LDA gives trigonal GaInGe2Te6 in P312 a bulk elastic modulus of 29 GPa.

HISS gives the (010) surface of LaLu2AlO6 in Pmn21 (11.1 Å film) an ionization potential of 6.1 eV.

HSE06 gives the monoclinic In2Au3Pt(100) surface in C2/m (slab thickness = 12.7 Å) a calculated energy band gap of 0.0 eV.

GGA-PBEsol predicts that the (100) surface of CuTa2O6 in P-1 (3.6 Å film) (remark: not the ground state) has a highest spin moment of any atom of 0.600 μ_B.

r²SCAN gives BaPbHf2O6 in Fm-3m (remark: doubtful) a m_h* (harmonic average over directions) of 1.621 m₀.

GAM predicts that a neutral C interstitial (C_i) in tetragonal AuPd14Zr in P4/mmm (32-site supercell, all Δμ = 0 relative to the elemental phases) (remark: doubtful: it includes the strain energy of another functional's geometry) has an E_form of 1.7 eV.

r2SCAN+D3(BJ) predicts that the orthorhombic Zn2Pd5Si(100) surface in Pbam (slab thickness = 13.4 Å) (remark: doubtful: it includes the strain energy of another functional's geometry) has a specific surface energy of 1.9 J/m².

PET-OMat-S (machine-learned potential) gives triclinic Al2Ga3InN3AsP2 in P1 a longitudinal acoustic velocity (polycrystalline average) of 5.658 km s⁻¹, a polycrystalline shear wave velocity of 3.065 km s⁻¹ and an elastic Debye temperature θ_D of 397.5 K.